Computed values

formula, case, functional, remark, result
"4H-SiC:Ga (P63mc, 0.781% of Si sites, [Ga] = 3.8×10²⁰ cm⁻³)", "periodic neutral impurity centers of 3m symmetry, hexagonal site with a first shell of 4 C, pristine r2SCAN lattice vectors, non-SOC calculation", r2SCAN, "the same calculation in HSE06 missed its lab check; another form is close in energy, and other methods may prefer it", optical effective mass (undoped host with as many holes in rigid bands) 1.19 m_e; unscreened plasma energy (undoped host with as many holes in rigid bands) 0.663 eV
SiGe (F-43m) at a substitutional Al doping level of 8.7×10²⁰ cm⁻³ (Ge-site dopant fraction x = 3.7%), "ordered alloy, neutral dopants in a periodic supercell, undoped r2SCAN lattice parameters, without SOC", r2SCAN, the same calculation in HSE06 missed its lab check, optical effective mass (undoped host with as many holes in rigid bands) 0.325 m_e; unscreened plasma energy (undoped host with as many holes in rigid bands) 1.92 eV
2H-MoS2 (P63/mmc) with Ta on 2% of the Mo sites (3.7×10²⁰ cm⁻³), "bulk layered crystal, periodic array of neutral dopants, at the undoped r2SCAN+rVV10 lattice, no spin-orbit coupling", LAK on r2SCAN+rVV10 geometries, the same calculation in HSE06 missed its lab check, optical effective mass (undoped host with as many holes in rigid bands) 0.780 m_e; unscreened plasma energy (undoped host with as many holes in rigid bands) 0.808 eV
SiGe (F-43m) at a substitutional B doping level of 7.3×10²⁰ cm⁻³ (Si-site dopant fraction x = 3.12%), "ordered alloy, neutral dopants in a periodic supercell, undoped r2SCAN lattice parameters, without SOC", HSE06 on r2SCAN geometries, this method missed its lab check, optical effective mass (undoped host with as many holes in rigid bands) 0.323 m_e; unscreened plasma energy (undoped host with as many holes in rigid bands) 1.77 eV
3C-SiC (F-43m) with Te on 3.7% of the Si sites (1.8×10²¹ cm⁻³), "periodic array of neutral dopants, at the undoped r2SCAN lattice, site symmetry -43m, no spin-orbit coupling", LAK on r2SCAN geometries, "the same calculation in HSE06 missed its lab check; another form is close in energy, and other methods may prefer it", optical effective mass (undoped host with as many electrons in rigid bands) 0.430 m_e; unscreened plasma energy (undoped host with as many electrons in rigid bands) 3.39 eV
"hexagonal MoSe2 (2H, P63/mmc) with 6.25% Br occupancy of the Se site (2.0×10²¹ Br atoms/cm³)", "bulk layered host at its undoped r2SCAN+rVV10 lattice constants, regularly spaced neutral dopants, without spin-orbit effects", r2SCAN on r2SCAN+rVV10 geometries, the same calculation in HSE06 missed its lab check; the sampled k-points may miss some valleys, optical effective mass (undoped host with as many electrons in jellium) 0.773 m_e; unscreened plasma energy (undoped host with as many electrons in jellium) 1.90 eV
diamond-structure Si (Fd-3m) in which As replaces 0.781% of the atoms (N_As = 3.9×10²⁰ cm⁻³), "periodic charge-neutral doping, pristine r2SCAN lattice constants, SOC not included", HSE06 on r2SCAN geometries, this method missed its lab check, optical effective mass (undoped host with as many electrons in rigid bands) 0.333 m_e; unscreened plasma energy (undoped host with as many electrons in rigid bands) 1.27 eV
2H-MoSe2 (space group P63/mmc) with Ta replacing 4.17% of the Mo atoms (6.7×10²⁰ cm⁻³), "bulk layered host at its undoped r2SCAN+rVV10 lattice constants, regularly spaced neutral dopants, without spin-orbit effects", HSE06 on r2SCAN+rVV10 geometries, this method missed its lab check, optical effective mass (undoped host with as many holes in rigid bands) 0.911 m_e; unscreened plasma energy (undoped host with as many holes in rigid bands) 1.01 eV